Computed values

At the revTPSS level, a 2D form of ordered HfSe₁.₅S₀.₅ (ε = +1.6% along the shortest lattice translation, zero transverse strain) shows a computed energy gap of 0.66 eV.